{"formula": "Na3SeF", "sg": "P4/mbm", "case": "(211) surface", "xc": "r2SCAN", "surface energy [J/m²]": 0.56}
{"formula": "Tm2Ni3Si5", "sg": "Ibam", "case": "(101) surface, spin-unpolarized", "xc": "r2SCAN", "surface energy [J/m²]": 1.49}
{"formula": "GeTa4Te4", "sg": "Pbam", "case": "(100) surface", "xc": "r2SCAN+rVV10", "remark": "perhaps lowered by a distortion", "surface energy [J/m²]": 0.17}
{"formula": "Ca6Mg23", "sg": "Fm-3m", "case": "(111) surface", "xc": "PBEsol", "surface energy [J/m²]": 0.73}
{"formula": "HfGeO4", "sg": "I41/amd", "case": "(310) surface", "xc": "r2SCAN", "surface energy [J/m²]": 1.25}
{"formula": "CaNd3Ru4O12", "sg": "Pm", "case": "(11-1) surface", "xc": "r2SCAN", "surface energy [J/m²]": 1.57}
{"formula": "ScTi8O6", "sg": "P2/m", "case": "(101) surface", "xc": "r2SCAN", "surface energy [J/m²]": 1.60}
{"formula": "Al2Si2O7", "sg": "P21/c", "case": "(010) surface", "xc": "r2SCAN", "surface energy [J/m²]": 1.47}
{"formula": "Li2Cu2HgZnSn2S8", "sg": "P-4", "case": "(102) surface", "xc": "r2SCAN", "remark": "may be polar", "surface energy [J/m²]": 0.59}
{"formula": "Hf2BP", "sg": "P63/mmc", "case": "(10-11) surface", "xc": "r2SCAN", "surface energy [J/m²]": 2.18}
{"formula": "LiMgCuAl", "sg": "I-4m2", "case": "(001) surface", "xc": "r2SCAN", "surface energy [J/m²]": 1.06}
{"formula": "Zr4W3Re5", "sg": "Amm2", "case": "(111) surface", "xc": "r2SCAN", "surface energy [J/m²]": 3.09}
{"formula": "In2TiNb12O33", "sg": "Cmmm", "case": "(010) surface", "xc": "r2SCAN", "surface energy [J/m²]": 0.07}
{"formula": "PdHf7O16", "sg": "P1", "case": "(100) surface", "xc": "r2SCAN", "surface energy [J/m²]": 1.26}
{"formula": "Li2HgAl2S5", "sg": "Cm", "case": "(001) surface", "xc": "r2SCAN", "surface energy [J/m²]": 0.52}
{"formula": "AgAuSe", "sg": "C2/m", "case": "(111) surface", "xc": "r2SCAN", "remark": "perhaps lowered by a distortion", "surface energy [J/m²]": 0.36}
{"formula": "Zr9N10", "sg": "P63/mmc", "case": "(0001) surface", "xc": "r2SCAN", "surface energy [J/m²]": 0.39}
{"formula": "TiBeSi", "sg": "Pnma", "case": "(111) surface", "xc": "r2SCAN", "surface energy [J/m²]": 2.27}
{"formula": "In4Sb3Se", "sg": "I-42m", "case": "(111) surface", "xc": "r2SCAN+rVV10", "surface energy [J/m²]": 0.41}
{"formula": "Tl2CdO2", "sg": "R-3m", "case": "(0001) surface", "xc": "r2SCAN", "surface energy [J/m²]": 0.03}
{"formula": "MgAl4As4Te", "sg": "Cmc21", "case": "(100) surface", "xc": "r2SCAN+rVV10", "surface energy [J/m²]": 0.42}
{"formula": "Ba24HgHf5O36", "sg": "P-1", "case": "(1-11) surface", "xc": "r2SCAN", "remark": "may be polar", "surface energy [J/m²]": 0.76}
{"formula": "Sr7NdAl4Ta4O24", "sg": "P-43m", "case": "(210) surface", "xc": "r2SCAN", "surface energy [J/m²]": 1.54}
{"formula": "BeGaAsTe", "sg": "I212121", "case": "(103) surface", "xc": "r2SCAN", "surface energy [J/m²]": 0.68}